Formula	Case	Functional	Remark	Result
reconstructed amorphous SiO<sub>2</sub> with F	one impact of a neutral 25 eV H atom, incident along the normal, on a line that passes 0.56 Å from F 1.4 Å below the top and 0.92 Å from Si 2.3 Å below the top, slab at 0 K, depths below the host's highest atom, negative above it	r2SCAN molecular dynamics	one trajectory, not a mean; a learned potential made the glass	kinetic energy (KE) of the substrate atoms at a simulation time of 68.4 fs 6.84 eV
bare monoclinic HfO2(-111)	one impact of a neutral 50 eV Ar atom, incident at 30° from the normal, on a line that passes 1.97 Å from O 1.0 Å below the top and 0.48 Å from Hf 1.5 Å below the top, slab at 0 K, depths below the host's highest atom, negative above it	r2SCAN molecular dynamics	one trajectory, not a mean	kinetic energy (KE) of the substrate atoms at a simulation time of 0.8 fs 0.00 eV; kinetic energy (KE) of the substrate atoms at a simulation time of 5 fs 0.00 eV; kinetic energy (KE) of the substrate atoms at a simulation time of 9.2 fs 0.00 eV; kinetic energy (KE) of the substrate atoms at a simulation time of 13.4 fs 0.00 eV; kinetic energy (KE) of the substrate atoms at a simulation time of 17.6 fs 0.03 eV; kinetic energy (KE) of the substrate atoms at a simulation time of 21.9 fs 0.23 eV
clean (110)-oriented tungsten surface	one impact of a neutral 5 eV F atom, incident along the normal, on a line that passes 0.87 Å from W at the top and 0.84 Å from W 2.1 Å below the top, slab at 0 K, depths below the host's highest atom, negative above it	r2SCAN molecular dynamics	one trajectory, not a mean	kinetic energy (KE) of the substrate atoms at a simulation time of 221.1 fs 1.27 eV
rearranged form of bare β-Si3N4(0001)	one impact of a neutral 25 eV H atom, incident along the normal, aimed at a point 0.1 Å from the highest Si atom, on a line that passes 0.10 Å from Si 0.6 Å below the top and 1.66 Å from N at the top, slab at 0 K, depths below the host's highest atom, negative above it	r2SCAN molecular dynamics	the pseudopotentials make the closest collision's repulsion too low; one trajectory, not a mean	kinetic energy (KE) of the substrate atoms at a simulation time of 5.7 fs 2.78 eV; kinetic energy (KE) of the substrate atoms at a simulation time of 6.6 fs 2.64 eV; kinetic energy (KE) of the substrate atoms at a simulation time of 7.6 fs 2.47 eV; kinetic energy (KE) of the substrate atoms at a simulation time of 8.6 fs 2.27 eV; kinetic energy (KE) of the substrate atoms at a simulation time of 49.7 fs 1.39 eV
bare TiN(100)	one impact of a neutral 25 eV Kr atom, incident along the normal, aimed at a point 0.1 Å from the highest Ti atom, on a line that passes 0.10 Å from Ti 0.2 Å below the top and 0.10 Å from N 2.2 Å below the top, slab at 0 K, depths below the host's highest atom, negative above it	r2SCAN molecular dynamics	one trajectory, not a mean	kinetic energy (KE) of the substrate atoms at a simulation time of 242.8 fs 5.16 eV; kinetic energy (KE) of the substrate atoms at a simulation time of 367.8 fs 3.78 eV
clean (111)-oriented copper surface	one impact of a neutral 5 eV O atom, incident along the normal, on a line that passes 0.71 Å from Cu at the top and 1.90 Å from Cu at the top, slab at 0 K, depths below the host's highest atom, negative above it	r2SCAN molecular dynamics	the total energy wasn't well conserved; one trajectory, not a mean	kinetic energy (KE) of the substrate atoms at a simulation time of 1.2 fs 0.00 eV; kinetic energy (KE) of the substrate atoms at a simulation time of 9 fs 0.02 eV; kinetic energy (KE) of the substrate atoms at a simulation time of 15.8 fs 0.05 eV; kinetic energy (KE) of the substrate atoms at a simulation time of 22.2 fs 0.80 eV; kinetic energy (KE) of the substrate atoms at a simulation time of 24.7 fs 2.14 eV; kinetic energy (KE) of the substrate atoms at a simulation time of 32.5 fs 2.79 eV
initially clean Si(100)-p(2×2) buckled-dimer surface with F at a coverage of 13.5 × 10¹⁴ cm⁻²	one impact of a neutral 25 eV Kr atom, incident along the normal, aimed at a point 0.1 Å from the highest Si atom, on a line that passes 1.30 Å from F 0.8 Å above the top and 1.50 Å from F 0.6 Å above the top, slab at 0 K, depths below the host's highest atom, negative above it	r2SCAN molecular dynamics	one trajectory, not a mean	kinetic energy (KE) of the substrate atoms at a simulation time of 337.8 fs 6.36 eV; kinetic energy (KE) of the substrate atoms at a simulation time of 547.8 fs 4.73 eV
(2×1)-O phase on Mo(110), with half a monolayer of O in threefold hollow sites	one impact of a neutral 50 eV Ar atom, incident at 75° from the normal, on a line that passes 1.77 Å from O 1.1 Å above the top and 0.94 Å from O 1.1 Å above the top, slab at 0 K, depths below the host's highest atom, negative above it	r2SCAN molecular dynamics	one trajectory, not a mean	kinetic energy (KE) of the substrate atoms at a simulation time of 0.8 fs 0.00 eV; kinetic energy (KE) of the substrate atoms at a simulation time of 5 fs 0.00 eV; kinetic energy (KE) of the substrate atoms at a simulation time of 9.2 fs 0.00 eV; kinetic energy (KE) of the substrate atoms at a simulation time of 13.4 fs 0.00 eV; kinetic energy (KE) of the substrate atoms at a simulation time of 17.6 fs 0.00 eV; kinetic energy (KE) of the substrate atoms at a simulation time of 21.7 fs 0.00 eV
Ge(100)-2×1 fully covered by Cl-Ge-Ge-Cl dimers	one impact of a neutral 25 eV Ar atom, incident along the normal, on a line that passes 0.71 Å from Ge 2.6 Å below the top and 1.29 Å from Ge 4.0 Å below the top, slab at 0 K, depths below the host's highest atom, negative above it	r2SCAN molecular dynamics	one trajectory, not a mean	kinetic energy (KE) of the substrate atoms at a simulation time of 1.2 fs 0.00 eV; kinetic energy (KE) of the substrate atoms at a simulation time of 7.1 fs 0.00 eV; kinetic energy (KE) of the substrate atoms at a simulation time of 13 fs 0.00 eV; kinetic energy (KE) of the substrate atoms at a simulation time of 19 fs 0.04 eV; kinetic energy (KE) of the substrate atoms at a simulation time of 25.2 fs 0.23 eV; kinetic energy (KE) of the substrate atoms at a simulation time of 31.4 fs 0.59 eV
free monolayer of h-BN	one impact of a neutral 25 eV F atom, incident along the normal, aimed at a point 0.1 Å from the highest B atom, on a line that passes 0.10 Å from B at the top and 1.38 Å from N at the top, slab at 0 K, depths below the host's highest atom, negative above it	r2SCAN molecular dynamics	one trajectory, not a mean	kinetic energy (KE) of the substrate atoms at a simulation time of 49.4 fs 7.47 eV; kinetic energy (KE) of the substrate atoms at a simulation time of 73 fs 8.41 eV; kinetic energy (KE) of the substrate atoms at a simulation time of 96.9 fs 5.85 eV; kinetic energy (KE) of the substrate atoms at a simulation time of 138.8 fs 6.70 eV; kinetic energy (KE) of the substrate atoms at a simulation time of 590.2 fs 6.44 eV